First-principles data

We ran PBEsol on HSE06 geometries on a defect pair of a fluorine atom occupying an oxygen lattice site and a lanthanum atom occupying a hafnium lattice site in hafnium dioxide (Pca2_1) (charge -1, spin 1/2, on the O site with 3 Hf at a mean 2.10 Å, about C1 symmetry, nucleus: Hf with 6 O at 2.07 to 2.40 Å and 1 F at 2.15 Å, with the most spin) (remark: hardly checked against measurements for such a metal; this charge is never the stable one; the electron may be partly the host's own; the orbital term is left out, and may be large; the isotropic part lacks core polarization) and found that its A_iso(¹⁷⁷Hf) is 16.4 MHz and its dipolar ¹⁷⁷Hf hyperfine coupling constant T (A∥ = a_iso + 2T) is 7.64 MHz.